Calculations on Li replacing In (Li(In)) in InAl3P4 [P-43m] (chemically ordered alloy) with HSE06 hybrid DFT yield a distance from the Li atom to its nearest neighbour, P (charge 0) of 2.38 Å, a displacement of the Li atom from the lattice site (charge 0) of 0.03 Å, a distance from the Li atom to its nearest neighbour, P (charge -1) of 2.37 Å, a displacement of the Li atom from the lattice site (charge -1) of 0.05 Å, a distance from the Li atom to its nearest neighbour, P (charge -2) of 2.40 Å and a displacement of the Li atom from the lattice site (charge -2) of 0.00 Å.